Simulation summary

According to r²SCAN, Al1 Fe1 Zr1 (Imma) has a net spin moment of 0.47 Bohr magnetons per atom.
According to LAK, Bi1 La1 O3 (C2/m) has a computed bandgap of 2.31 eV.
According to r2SCAN+rVV10, thallium indium disulfide-II has a hydrogenic acceptor ionization energy EA of 17.1 meV, an effective acceptor Bohr radius aA of 12.3 Å, a hydrogenic donor binding energy of 4.1 meV, a donor Bohr radius of 54.0 Å and a static permittivity εs in the screened Coulomb potential of a point charge of 32.6.
According to r²SCAN, AgMnS2 (I-42d) has a formation energy of -0.56 eV atom⁻¹.
At the r2SCANh level, Cu2 Mo1 Te4 (I-42m) shows a formation energy of -0.17 eV atom⁻¹.
According to r²SCAN, B4 In2 Sc3 (P-3m1) has a computed bandgap of 0.00 eV.
At the r²SCAN level, Fe2VSi (Ama2) shows a G of 101 GPa and a Young's modulus of 250 GPa.
According to G0W0 with spin-orbit coupling, Bi1 O3 Sb1 (Pnma) has a computed bandgap of 3.65 eV.